DFT results

S on O's site next to Sn on Hf's site in monoclinic HfO2 (P21/c) (charge +1, spin 1/2, on the O site with 3 Hf at a mean 2.08 Å, about C1 symmetry, nucleus: Sn with 5 O at 2.01 to 2.22 Å and 1 S at 2.33 Å, part of the defect, 2.33 Å from the atom with the most spin) was studied in DD-PBE0 on HSE06 geometries (remark: this charge is never the stable one), where its spin-up minus spin-down electron count in the atom's Voronoi cell equals 0.002 electrons.